Calculated properties

| compound | symmetry | method | number of electrons in occupied 4d states per Y atom | occupied Y 4d band center relative to the Fermi level [eV] | number of electrons in occupied 4d states per Ag atom | occupied Ag 4d band center relative to the Fermi level [eV] | number of electrons in occupied 3p states per Al atom | occupied Al 3p band center relative to the Fermi level [eV] |
|---|---|---|---|---|---|---|---|---|
| Y2AgAl8 | P4/mmm | r²SCAN | 2.7 | -2.67 | 9.6 | -7.02 | 2.1 | -3.53 |